Calculations on Al3NbO7 (Cmcm) with GGA-PBEsol (remark: doubtful) yield an average high-frequency dielectric constant of 4.194 and a zero-frequency electronic refractive index (directional average) of 2.048.
With GGA-PBEsol, we obtain for Si$_7$C (Amm2) (applied [100]–[001] shear of +3.38%) a minimum optical phonon frequency ω$_{min}$ at the Γ point (imaginary modes negative) of 82.88 cm-1.
Calculations on wurtzite zinc oxide with GGA-PBEsol yield a minimum optical phonon frequency ω$_{min}$ at the Γ point (imaginary modes negative) of 88.53 cm-1.
With r²SCAN+rVV10, we obtain for MnSrCs$_2$Br$_6$ (Fm$\bar{3}$m) a net magnetization of 0.50 μB/atom.
Calculations on Sc$_4$SiGeS$_2$ (I$\bar{4}$m2) with r2SCAN meta-GGA yield a N(E) within ~0.2 eV of E$_F$ of 0.169 states/eV per atom.
Calculations on In2NSb (R3m) with PET-MAD-S 1.6 (machine-learned potential) yield an atomic volume of 22.3 Å3/atom.
With GGA-PBEsol, we obtain for cesium tin bromide (I4/mcm) an atomic volume of 37.8 Å3/atom.
Calculations on InGaBP3 (P3m1) (+1% biaxial strain in the (0001) plane) with HSE06 hybrid DFT yield an atomic volume of 19.3 Å3/atom.
With B3LYP+SOC, we obtain for PdCa$_2$O$_4$ (Cmmm) a calculated bandgap of 3.06 eV.
Calculations on LiKSe (P$\bar{6}$m2) with r²SCAN+D3(BJ) yield a calculated bandgap of 2.80 eV.
With HSE06 hybrid DFT, we obtain for La3LuO6 (P3m1) an atomic volume of 15.5 Å3/atom.
Calculations on LuAcS$_3$ (Cmcm) with PET-MAD-S 1.6 (machine-learned potential) yield an atomic volume of 24.9 Å3/atom.
Calculations on TlBa$_2$SbO$_6$ (I4/m) with HSE06 hybrid DFT yield a calculated direct band gap of 1.655 eV.
With MVS, we obtain for ZnPtNbLi (F$\bar{4}$3m) an average electron effective mass of 0.22 m₀.
Calculations on ZrHfCa$_2$P$_4$ (P2/m) with HISS yield a calculated bandgap of 0.00 eV.
Calculations on Ga$_5$InSe$_5$S (Cm) with rVV10 yield an average electron effective mass of 0.07 m₀.
Calculations on ZnCdTl$_2$F$_6$ (P4/mmm) (P = 4 GPa) with GGA-PBEsol yield a minimum optical phonon frequency ω$_{min}$ at the Γ point (imaginary modes negative) of -46.76 cm-1, an average high-frequency dielectric constant of 3.478, a zero-frequency electronic refractive index (directional average) of 1.865 and a Δn (n$_e$ − n$_o$) of 0.004.
Calculations on Sr$_2$Sb$_2$O$_2$S$_3$ (C2/m) with GGA-PBEsol yield an atomic volume of 21.3 Å3/atom.
With AM05, we obtain for AgLi$_5$Sb$_2$O$_8$ (P$\bar{4}$) an atomic volume of 12.2 Å3/atom.
With OFR2, we obtain for ZnHgMg$_2$S$_4$ (R3m) a calculated direct band gap of 1.219 eV.
Calculations on ordered Mg$_{0.25}$Cd$_{0.75}$S (R3m) (-1.5% biaxial strain parallel to (10$\bar{1}$0)) with r2SCAN meta-GGA yield a minimum optical phonon frequency ω$_{min}$ at the Γ point (imaginary modes negative) of 32.60 cm-1.
With r2SCAN meta-GGA, we obtain for K$_2$Cs$_2$OBr$_2$ (I4/mmm) an average electron effective mass of 0.40 m₀.
Calculations on ZnNi$_4$As$_3$ (P$\bar{6}$m2) with r2SCAN meta-GGA yield a N(E) within ~0.2 eV of E$_F$ of 0.586 states/eV per atom.
With r2SCAN meta-GGA, we obtain for SrYRu2Ge2 (P4mm) an atomic volume of 21.8 Å3/atom.